First-principles data

bixbyite In2O3, Te-on-O substitution, charge +1, spin 1/2, about C1 symmetry, nucleus: In with 6 O at 2.13 to 2.22 Å, 5.51 Å from the atom with the most spin; DD-PBE0 on HSE06 geometries (remark: this charge is never the stable one); quadrupole coupling eQVzz/h of ¹¹⁵In -107 MHz; net spin on the atom (in its Voronoi cell) 0.003 electrons
monoclinic HfO2 [P21/c], In on Hf's site next to La on Hf's site, charge -1, spin 1/2, about C1 symmetry, nucleus: In with 6 O at 2.08 to 2.26 Å, part of the defect, 2.69 Å from the atom with the most spin; PBEsol on HSE06 geometries (remark: this charge is never the stable one); quadrupole coupling eQVzz/h of ¹¹⁵In -83.6 MHz; net spin on the atom (in its Voronoi cell) -0.003 electrons